When the reaction Sn-O + HF → Sn-F + H-O of one molecule with one Sn-O bond in amorphous SnO2 (at one 2.02 Å bond picked as typical, with the attacked Sn bonded to 6 O, and the leaving O to 3 Sn at angles of 123° and 139° to the bond) is calculated with PBE0-D3(BJ) on r2SCAN+rVV10 geometries (remark: a learned potential made the glass), the calculated gap of the cell at Γ (before the molecule comes) is 3.08 eV. We ran DD-RSH-CAM on fluorine in an interstitial position (Fᵢ) in α-quartz germanium oxide (remark: a lower state may be missing; the guest may have taken a host atom's site; the host's gap may be too wide; this method missed its lab check) and found that its transition level above valence band (+2/0) is 3.41 eV and its transition level below conduction band (+2/0) is 5.25 eV. We ran ωB97X-D3(BJ) on the transition state of the gas-phase ligand exchange SiH3N(CH3)2 + AlH3 → SiH4 + AlH2(N(CH3)2) (singlet path) and found that its Si-N distance (breaking bond) is 2.05 Å, its Si-N Mayer bond order (breaking bond) is 0.52, its Al-H distance (breaking bond) is 1.76 Å, its Al-H Mayer bond order (breaking bond) is 0.39, its Si-H distance (forming bond) is 1.64 Å and its Si-H Mayer bond order (forming bond) is 0.55. When the Σ51 (1 1 10)[1-10] symmetric tilt grain boundary in bcc Mo is calculated with DFT-r2SCAN (remark: not checked against measurements), the work of separation is 5.12 J/m². When a C atom (in C2H5S; bonded to 3 H and C) of reacted EtSH (split into C2H5S (on N and Si) and H (on Si)) on bare β-Si₃N₄ (0001) surface (surface concentration Γ = 0.67 nm⁻²) is calculated with HSE06 ΔSCF on r2SCAN+rVV10 geometries (remark: not checked against measurements; the surface is metastable, as it has a lower form; other products may be lower), the core-level C 1s binding-energy shift (relative to C bonded to 3 H and C in gaseous EtSH) is -0.12 eV. We ran r2SCAN on HSE06 geometries on a germanium–chromium defect pair (Ge_Si–Crᵢ) in diamond cubic elemental silicon (charge +1, spin 5/2, about C2v symmetry, nucleus: Si with 4 Si at 2.33 to 2.35 Å, 4.8 Å from the atom with the most spin, mean of 2 alike) and found that its net spin on the atom (in its Voronoi cell) is 0.010 electrons. When K (Fm-3m) (r2SCAN structure) is calculated with LAK + Boltzmann transport with a constant relaxation time (remark: the same calculation in r2SCAN missed its lab check on Hall coefficients for a constant mean free path), the ordinary weak-field Hall coefficient at 295 K (negative if electron-like) is -4.80 ×10⁻¹⁰ m³/C. We ran r2SCAN with HSE06 band edges on Al on Pb's site in PbZrO3 (Pbam) (on the 4h site with 8 O neighbours at a mean 2.73 Å, with the pure elements as reservoirs) (remark: not checked against measurements) and found that its formation energy with Fermi level in mid gap is -2.56 eV and its most stable charge with Fermi level in mid gap is 1 e. We ran rev-vdW-DF2 on decomposition of adsorbed CCCC to adsorbed CCC and adsorbed atomic carbon on the Rh(111) surface (remark: not checked against measurements) and found that its reaction energy (each species adsorbed separately) is -0.33 eV. We ran CCSD(T)//PBE0-D3(BJ) on the gas-phase reaction [ZnH(vinyl)]2 → 2 ZnH(vinyl) (remark: not checked against measurements) and found that its dissociation enthalpy at 298 K is 46.3 kJ/mol. When an O atom (bonded to C and Hf, and to Hf of the surface; accepting an H bond from O; one of 3 alike) of intact adsorbed Hf(OMe)4 on amorphous HfO₂ with 6.7 OH groups/nm² (surface concentration Γ = 0.84 nm⁻²) is calculated with r2SCAN on r2SCAN+rVV10 geometries (remark: one small patch, and a learned potential made the glass), the Bader charge of O (ground state) is -1.24 e, the Bader charge of O (with the core hole, counting its charge) is -0.74 e, the adsorbate's gain of Bader electrons with the core hole (which overstates the charge transfer) is 0.24 and the range of the initial-state O 1s shifts over the like atoms (highest less lowest) is 0.18 eV. When the gas-phase ligand exchange WF6 + Al(CH3)2Cl → WClF5 + Al(CH3)2F is calculated with ωB97M-V//ωB97X-D3(BJ) (ωB97X-V for some structures) (remark: not checked against measurements), the transition-state enthalpy at 298 K (relative to the separated reactants, singlet path, step 2 of 2) is 28.0 kJ/mol. When the gas-phase dissociation YCl2(SMe)⁻ → YCl(SMe)⁻ + Cl is calculated with ωB97M-V//ωB97X-D3(BJ) (remark: not checked against measurements), the dissociation energy at 0 K is 5.34 eV. We ran DFT-r2SCAN on the recoil ejection of Mg from the surface of bare (100)-oriented MgO surface (Mg recoil perpendicular to and away from the surface, site 0.04 Å below the outermost atom, 5 Mg–O surface bonds, cell area 1.41 nm², 0 K) (remark: not checked against measurements) and found that its frozen-atom removal energy (to take neutral Mg far away with every atom frozen) is 11.17 eV. When CN adlayer on the Al/Ni-terminated NiAl(110) surface (0.94 nm² surface supercell) is calculated with optB88-vdW//rev-vdW-DF2 (remark: not checked against measurements; at best metastable in rev-vdW-DF2; lies above a mixture of thinner and denser layers in rev-vdW-DF2; may be far too high, as forms that rebuild the surface were set aside), the mean formation energy per adsorbate (11.7 per nm², against CH4(g), NH3(g) and H2(g)) is 3.03 eV. We ran DFT-r2SCAN on substitution of Si by P at the coincidence interface formed by the Si-terminated (111) surface of CoSi₂ and the (0001) surface of Ti (1 solute per 0.86 nm², 7:12 surface unit cell match, twist angle 10.9°, Ti strain -2.2% and -2.2%) (remark: this method missed its lab check; an idealized interface, with no sites tried inside the Ti; the partner has distorted; the fracture surfaces are metastable; the host has moments that may be an artifact; the interface was relaxed in a higher electronic state; the conductor would break within itself first) and found that its Rice-Wang change in the work of separation per solute atom (negative if embrittling) (solute on the Ti fracture surface) is 0.16 eV and its change in the work of separation per area (solute on the Ti fracture surface) is 0.03 J/m².